First-principles data

| formula | space group | system | theory | remark | formation energy E_f [eV] |
|---|---|---|---|---|---|
| rhombohedral In6AlP6As | No. 160 | neutral phosphorus-site vacancy (V(P)) (site 2 of 6), 42-atom cell, chemical potentials of the pure elements | hybrid DFT (HSE06) | doubtful: it includes the strain energy of another functional's geometry | 3.03 |